- ordered Mg0.8Cd0.2S [R3m]: DFT (PBEsol) conduction-band effective mass 0.24 m_e